| Compound | Symmetry | Functional | Result |
|---|---|---|---|
| Ta3Mo2Ir | P4/mmm, no. 123 | r²SCAN | Ta 5d partial density of states at the Fermi level per eV per Ta atom 0.38; Mo 4d partial density of states at the Fermi level per eV per Mo atom 0.88; Ir 5d partial density of states at the Fermi level per eV per Ir atom 0.64 |
| Sc4HfAs5 | Immm, no. 71 | r²SCAN | Sc 3d partial density of states at the Fermi level per eV per Sc atom 0.25; Hf 5d partial density of states at the Fermi level per eV per Hf atom 0.50; As 4s partial density of states at the Fermi level per eV per As atom 0.002; As 4p partial density of states at the Fermi level per eV per As atom 0.076 |
| YbGa2 | P63/mmc, no. 194 | r²SCAN | Yb 5d partial density of states at the Fermi level per eV per Yb atom 0.20; Yb 4f partial density of states at the Fermi level per eV per Yb atom 0.48; Ga 4s partial density of states at the Fermi level per eV per Ga atom 0.007; Ga 4p partial density of states at the Fermi level per eV per Ga atom 0.078 |
| MgBi2 | Cmcm | r2SCAN+rVV10 | Bi 6s partial density of states at the Fermi level per eV per Bi atom 0.025; Bi 6p partial density of states at the Fermi level per eV per Bi atom 0.67 |
| ScZrRhIr | F-43m, no. 216 | r²SCAN | Sc 3d partial density of states at the Fermi level per eV per Sc atom 0.33; Zr 4d partial density of states at the Fermi level per eV per Zr atom 0.60; Rh 4d partial density of states at the Fermi level per eV per Rh atom 0.75; Ir 5d partial density of states at the Fermi level per eV per Ir atom 0.42 |
| Ba5PdAg2 | C2/c | r²SCAN | Ba 5d partial density of states at the Fermi level per eV per Ba atom 0.67; Pd 4d partial density of states at the Fermi level per eV per Pd atom 0.039; Ag 4d partial density of states at the Fermi level per eV per Ag atom 0.016 |
| ScMnP | P-62m, no. 189 | r²SCAN | Sc 3d partial density of states at the Fermi level per eV per Sc atom 0.39; Mn 3d partial density of states at the Fermi level per eV per Mn atom 0.43; P 3p partial density of states at the Fermi level per eV per P atom 0.065 |
| CaLaPdAu | Amm2, no. 38 | r²SCAN | Ca 3d partial density of states at the Fermi level per eV per Ca atom 0.41; La 5d partial density of states at the Fermi level per eV per La atom 1.10; La 4f partial density of states at the Fermi level per eV per La atom 0.10; Pd 4d partial density of states at the Fermi level per eV per Pd atom 0.091; Au 5d partial density of states at the Fermi level per eV per Au atom 0.046 |
| CrMn | Pm-3m | r²SCAN | Cr 3d partial density of states at the Fermi level per eV per Cr atom 0.81; Mn 3d partial density of states at the Fermi level per eV per Mn atom 0.26 |
| Y6CoBi2 | P-62m | r2SCAN+rVV10 | Y 4d partial density of states at the Fermi level per eV per Y atom 0.64; Co 3d partial density of states at the Fermi level per eV per Co atom 0.30; Bi 6s partial density of states at the Fermi level per eV per Bi atom 0.009; Bi 6p partial density of states at the Fermi level per eV per Bi atom 0.064 |
| Pd9Bi2Sb | P4/mmm, no. 123 | r²SCAN | Pd 4d partial density of states at the Fermi level per eV per Pd atom 0.72; Bi 6s partial density of states at the Fermi level per eV per Bi atom 0.066; Bi 6p partial density of states at the Fermi level per eV per Bi atom 1.16; Sb 5s partial density of states at the Fermi level per eV per Sb atom 0.057; Sb 5p partial density of states at the Fermi level per eV per Sb atom 1.06 |
| Mg8Ni2Ir | C2/m | r²SCAN | Ni 3d partial density of states at the Fermi level per eV per Ni atom 0.44; Ir 5d partial density of states at the Fermi level per eV per Ir atom 0.46 |
| Ba2Ag5In3 | Ibam, no. 72 | r²SCAN | Ba 5d partial density of states at the Fermi level per eV per Ba atom 0.65; Ag 4d partial density of states at the Fermi level per eV per Ag atom 0.056; In 5s partial density of states at the Fermi level per eV per In atom 0.056; In 5p partial density of states at the Fermi level per eV per In atom 0.92 |
| Y2CoNiZn | Imm2, no. 44 | r²SCAN | Y 4d partial density of states at the Fermi level per eV per Y atom 0.59; Co 3d partial density of states at the Fermi level per eV per Co atom 0.51; Ni 3d partial density of states at the Fermi level per eV per Ni atom 0.28; Zn 3d partial density of states at the Fermi level per eV per Zn atom 0.009 |
| LaSnOTe2 | P4/nmm | r2SCAN+rVV10 | La 5d partial density of states at the Fermi level per eV per La atom 0.019; La 4f partial density of states at the Fermi level per eV per La atom 0.006; Sn 5s partial density of states at the Fermi level per eV per Sn atom 0.15; Sn 5p partial density of states at the Fermi level per eV per Sn atom 0.14; O 2p partial density of states at the Fermi level per eV per O atom 0.018; Te 5s partial density of states at the Fermi level per eV per Te atom 0.009 |
| Y4PtTe3 | Cmmm, no. 65 | r2SCAN+rVV10 | Y 4d partial density of states at the Fermi level per eV per Y atom 0.81; Pt 5d partial density of states at the Fermi level per eV per Pt atom 0.088; Te 5s partial density of states at the Fermi level per eV per Te atom 0.004; Te 5p partial density of states at the Fermi level per eV per Te atom 0.089 |
| CaYPtCu | F-43m, no. 216 | r²SCAN | Ca 3d partial density of states at the Fermi level per eV per Ca atom 0.40; Y 4d partial density of states at the Fermi level per eV per Y atom 0.94; Pt 5d partial density of states at the Fermi level per eV per Pt atom 0.16; Cu 3d partial density of states at the Fermi level per eV per Cu atom 0.089 |
| Sc3Ni2Ag3 | P-62m, no. 189 | r²SCAN | Sc 3d partial density of states at the Fermi level per eV per Sc atom 1.11; Ni 3d partial density of states at the Fermi level per eV per Ni atom 0.32; Ag 4d partial density of states at the Fermi level per eV per Ag atom 0.050 |
| Y2PtAu | Fm-3m, no. 225 | r²SCAN | Y 4d partial density of states at the Fermi level per eV per Y atom 0.64; Pt 5d partial density of states at the Fermi level per eV per Pt atom 0.25; Au 5d partial density of states at the Fermi level per eV per Au atom 0.098 |
| La3RhSn3Ge2 | P-62m, no. 189 | r²SCAN | La 5d partial density of states at the Fermi level per eV per La atom 0.77; La 4f partial density of states at the Fermi level per eV per La atom 0.11; Rh 4d partial density of states at the Fermi level per eV per Rh atom 1.12; Sn 5s partial density of states at the Fermi level per eV per Sn atom 0.14; Sn 5p partial density of states at the Fermi level per eV per Sn atom 0.33; Ge 4s partial density of states at the Fermi level per eV per Ge atom 0.048 |
| Ba2AgAu2 | Immm, no. 71 | r²SCAN | Ba 5d partial density of states at the Fermi level per eV per Ba atom 0.75; Ag 4d partial density of states at the Fermi level per eV per Ag atom 0.029; Au 5d partial density of states at the Fermi level per eV per Au atom 0.043 |
| La3InGe | Fmmm, no. 69 | r²SCAN | La 5d partial density of states at the Fermi level per eV per La atom 0.74; La 4f partial density of states at the Fermi level per eV per La atom 0.098; In 5s partial density of states at the Fermi level per eV per In atom 0.030; In 5p partial density of states at the Fermi level per eV per In atom 0.35; Ge 4s partial density of states at the Fermi level per eV per Ge atom 0.015; Ge 4p partial density of states at the Fermi level per eV per Ge atom 0.22 |
| Zr3RhPtAuZn3 | P-6 | r²SCAN | Zr 4d partial density of states at the Fermi level per eV per Zr atom 0.80; Rh 4d partial density of states at the Fermi level per eV per Rh atom 0.21; Pt 5d partial density of states at the Fermi level per eV per Pt atom 0.16; Au 5d partial density of states at the Fermi level per eV per Au atom 0.060; Zn 3d partial density of states at the Fermi level per eV per Zn atom 0.007 |
| La2Au6Ge3 | P-62m, no. 189 | r²SCAN | La 5d partial density of states at the Fermi level per eV per La atom 0.62; La 4f partial density of states at the Fermi level per eV per La atom 0.10; Au 5d partial density of states at the Fermi level per eV per Au atom 0.12; Ge 4s partial density of states at the Fermi level per eV per Ge atom 0.030; Ge 4p partial density of states at the Fermi level per eV per Ge atom 0.50 |